## 4H-SiC, nearest-neighbor Mg_{Si}–C_{i} pair, 4H polytype, charge -2, on the Si site with 4 C at 1.88 to 1.89 Å and the C site with 4 Si at 1.88 to 1.90 Å
r2SCAN meta-GGA results
remark: such values missed their lab check; the frozen core may make Si's shifts 10 to 20% too large
initial-state ΔE_B(Si 2p) w.r.t. perfect crystal (one atom at r = 3.9 Å from defect center, higher-valued of 2 site types at this r): -0.79 eV